Calculated properties

Q: What does HSE06 give for monoclinic CuLa2O6Y (P2/m, monoclinic) (remark: doubtful: it includes the strain energy of another functional's geometry)?
A: The E_mix (ref. La3CuO6 and Y3CuO6, both P2/m) is 37.02 meV/atom.